DFT results

1. intermetallic PtCu8 (space group I4/mmm), Vac_Cu^× defect (next to 10 Cu and 2 Pt), 27-atom cell: DFT-PBEsol density of states within about 0.4 eV of the Fermi level 0.337 states/eV per atom
2. Hg2As3Br (space group C2/c), (100) surface, 8.0 Å film: DFT (LDA) electron affinity 4.2 eV
3. hafnium nickel antimonide HfNiSb (space group Pmma): r²SCAN+D3(BJ) volume 20 Å³/atom
4. (110) intermetallic Sc2RhZn surface (space group P4/mmm), 4.6 Å film: DFT-PBEsol surface energy 1.4 J/m2
5. Na3Ba2CaSb2Bi (space group Amm2): PET-OMAD-S+D3(BJ) (machine-learned potential) energy of formation -0.8 eV/atom
6. Pb5SnS3Se3 (space group Pmm2), Cl_S defect (site 1 of 3), 1 in 12: optPBE-vdW (remark: doubtful: it includes the strain energy of another functional's geometry) substitution energy -0.6 eV
7. RhPd4 (space group R-3m): GAM density of states within about 0.2 eV of the Fermi level 2.096 states/eV per atom
8. TlHF2, (100) thin film, about 9 Å thick (on the ordered crystal's own axes): sX-LDA electron affinity 3.3 eV
9. BSe (space group R-3m), sheet, 1 layer: HSE06+D3(BJ) ionization energy 6.3 eV
10. intermetallic LiNbIrAl (space group F-43m), Li_Ir^× defect, 32-atom cell, from the pure elements: DFT-PBEsol defect formation energy 4.8 eV
11. (010) intermetallic Zr2ZnAl surface (space group Amm2), 8.4 Å film: HSE12s calculated band gap 0.0 eV
12. Ba6S5 (space group C2/m): DFT-r2SCAN volume 36 Å³/atom